Simulation summary

Ru3AgSi2 (P6/mmm, No. 191) by SCAN (remark: doubtful: it includes the strain energy of another functional's geometry) => ΔE_f 0.11 eV/atom
TaHfVC3 (P-3m1, No. 164) by PBE => density of states within about 0.4 eV of the Fermi energy 0.344 states/eV per atom
Bi3Tl2Pt4I3, 2D sheet by HSE06@PBE (remark: doubtful) => conduction band minimum below the vacuum level 3.60 eV
FeB-type HfSi (Pnma), +3% shear strain between [010] and [100] by PBEsol => density of states within about 0.2 eV of the Fermi energy 0.219 states/eV per atom